Computed values

Crystal	Space group	Method	Enthalpy of formation [eV atom⁻¹]
NbCu	P4/mmm	MACE-MPA-0 (machine-learned potential)	0.07